At the r2SCAN meta-GGA level, an interstitial boron atom in cubic Y2O3 (remark: the spin is unsure; a lower state may be missing) shows a number of singly occupied orbitals in the +3 charge state of 0.0, a number of singly occupied orbitals in the +2 charge state of 1, a number of singly occupied orbitals in the +1 charge state of 0.0, a number of singly occupied orbitals in the 0 charge state of 1 and a number of singly occupied orbitals in the -1 charge state of 0.0.
According to r2SCAN+rVV10, an interstitial nitrogen atom in 2H-MoSe2 (remark: the spin is unsure; a lower state may be missing) has a number of singly occupied orbitals in the +1 charge state of 0.0, a number of singly occupied orbitals in the 0 charge state of 1, a number of singly occupied orbitals in the -1 charge state of 0.0 and an on-site magnetic moment of N in the 0 charge state, integrated over the PAW sphere of 0.03 μ_B.
At the r2SCAN meta-GGA level, calcium at the tungsten position in WO3 (#14) shows a number of singly occupied orbitals in the -3 charge state of 1 and a number of singly occupied orbitals in the -4 charge state of 0.0.
According to r2SCAN meta-GGA, interstitial Ru in zinc-blende BP (F-43m) (remark: the spin is unsure; a lower state may be missing) has a number of singly occupied orbitals in the +2 charge state of 0.0, a number of singly occupied orbitals in the +1 charge state of 1, a number of singly occupied orbitals in the 0 charge state of 2, a number of singly occupied orbitals in the -1 charge state of 1, an on-site magnetic moment of Ru in the +1 charge state, integrated over the PAW sphere of 0.45 μ_B and an on-site magnetic moment of Ru in the 0 charge state, integrated over the PAW sphere of 0.79 μ_B.